Computed values

We ran r²SCAN+rVV10 on SiHMe3 adsorbed on hydroxylated monoclinic HfO2(001), with 7.6 bridging OH per nm² (coverage 0.95 per nm², intact) and found that its min. d(H–Hf), adsorbate H to surface Hf is 2.26 Å, its largest change in Si-H bond length on adsorption is 0.018 Å and its largest change in Si-C bond length on adsorption is -0.011 Å.